Calculated properties

HSE06 run on monoclinic HfO2 in P21/c, Ca on Hf's site next to W on Hf's site, charge -2, spin 1, about C1 symmetry, nucleus: Hf with 7 O at 1.97 to 2.30 Å, 3.39 Å from the atom with the most spin (remark: hardly checked against measurements for such a metal; the isotropic part lacks core polarization) finished: ¹⁷⁷Hf isotropic hyperfine parameter a_iso = 4.11 MHz, dipolar ¹⁷⁷Hf hyperfine coupling constant T (A∥ = a_iso + 2T) = 0.47 MHz